a single B adatom on monolayer 1T-ZrS2 by rev-vdW-DF2 (remark: the same calculation in r2SCAN+rVV10 missed its lab check on barriers) -> adatom migration barrier for hopping in the most favourable direction 0.654 eV
a single Ga adatom on Mo(110) by GGA-PBEsol (remark: the same calculation in r2SCAN+rVV10 missed its lab check on barriers) -> adatom migration barrier for hopping in the most favourable direction 0.430 eV
a single Au adatom on Cu(111) under 1.5% of biaxial compression by GGA-PBEsol (remark: not checked against measurements) -> adatom migration barrier for hopping in the most favourable direction 0.053 eV
a single Hf adatom on Al(111) by RPBE (remark: the same calculation in r2SCAN+rVV10 missed its lab check on barriers) -> adatom migration barrier for hopping in the most favourable direction 0.064 eV
single Pt adatom on 0.25 ML S/Pt(111) by GGA-PBEsol (remark: not checked against measurements; the added element's arrangement is assumed) -> adatom migration barrier for hopping in the most favourable direction 0.603 eV
a single W adatom on one layer of pseudomorphic Ru on Ir(111) by GGA-PBEsol (remark: not checked against measurements; the added element's arrangement is assumed) -> adatom migration barrier for hopping in the most favourable direction 0.639 eV
one Hf adatom on Cl/Si(100)-(2×1) with Cl–Si–Si–Cl dimers by rev-vdW-DF2 (remark: the same calculation in r2SCAN+rVV10 missed its lab check on barriers; the adatom is only metastable, as it can enter the surface; the adatom is metastable, as it's lower once it enters or rearranges the surface; it may sink or react before it hops; it lies within the top layers, so is no ordinary adatom; probably depends on the cell's size; assumes that the spin changes freely along the path) -> adatom migration barrier for hopping in the most favourable direction 0.382 eV
a single Cr adatom on Ru(0001), with a full layer of H in fcc hollows by r2SCAN+rVV10 (remark: this method missed its lab check on barriers) -> adatom migration barrier for hopping in the most favourable direction 0.290 eV
lone Au ad-atom on Nb(110) by RPBE (remark: the same calculation in r2SCAN+rVV10 missed its lab check on barriers) -> adatom migration barrier for hopping in the most favourable direction 0.290 eV
Ge_1 on clean RuAl(110) by RPBE (remark: the same calculation in r2SCAN+rVV10 missed its lab check on barriers) -> adatom migration barrier for hopping in the most favourable direction 0.884 eV, hopping barrier in the direction with the second-lowest diffusion barrier 0.893 eV
individual vanadium adatom on the surface of monolayer 1T-SnS2 by HSE06//r2SCAN+rVV10 (remark: the same calculation in r2SCAN+rVV10 missed its lab check on barriers; the program warned about an electronic state; may depend on the cell and k-mesh) -> adatom migration barrier for hopping in the most favourable direction 1.135 eV
a single Au adatom on Ag(111) under 3% of biaxial tension by r2SCAN+rVV10 (remark: not checked against measurements) -> adatom migration barrier for hopping in the most favourable direction 0.087 eV
lone Nb ad-atom on Re(0001) by r2SCAN+rVV10 (remark: this method missed its lab check on barriers) -> adatom migration barrier for hopping in the most favourable direction 0.208 eV
C_1 on clean InAs(110) by rev-vdW-DF2 (remark: the same calculation in r2SCAN+rVV10 missed its lab check on barriers; the adatom is metastable, as it's lower once it enters or rearranges the surface; it may sink or react before it hops; assumes that the spin changes freely along the path) -> adatom migration barrier for hopping in the most favourable direction 0.966 eV, hopping barrier in the direction with the second-lowest diffusion barrier 1.819 eV
isolated Si adatom on monolayer-H-covered diamond(111), one H bonded to each top C atom by rev-vdW-DF2 (remark: the same calculation in r2SCAN+rVV10 missed its lab check on barriers) -> adatom migration barrier for hopping in the most favourable direction 0.067 eV